| Compound | Case | Functional | Remark | ²H quadrupolar coupling constant (C_Q) [MHz] | η<sub>Q</sub> |
|---|---|---|---|---|---|
| low-density non-crystalline InGaZnO<sub>4</sub> (mass density 4.75 g/cm³) | H atom (of a hydroxyl; nearest O at 0.965 and 2.66 Å; its O has Zn at 2.11 Å (which has 3 O), In at 2.16 Å (5 O), Ga at 2.28 Å (5 O)) at interstitial H (charge -1; as a hydroxyl; nearest metals Zn at 2.6 Å, In at 2.7 Å, Ga at 2.7 Å, Zn at 2.8 Å and Ga at 2.9 Å) | HSE06 on r²SCAN geometries | such values missed their lab check, which had only other elements; a learned potential made the glass; metals trap two of the electrons, and in HSE06 such forms are almost never as stable as charge +1; includes a lasting rearrangement of the glass | 0.305 | 0.04 |